Simulation summary

Formula; Symmetry; Method; Result
AlMnV; I4mm; DFT (r2SCAN); "unscreened intraband plasma energy 3.01 eV; minimum unscreened plasma energy over polarizations 0.70 eV; lowest-energy plasmon 17.58 eV; solar absorptance of an opaque sample 46 %; visible light transmittance of a 10 nm film 19 %; energy width ΔE of the hyperbolic window 0.14 eV"
AgIn3La; C2/m; DFT (r2SCAN); "shortest Ag–Ag bond length 2.81 angstrom; shortest Ag–In bond length 2.83 angstrom; shortest La–Ag bond length 3.29 angstrom"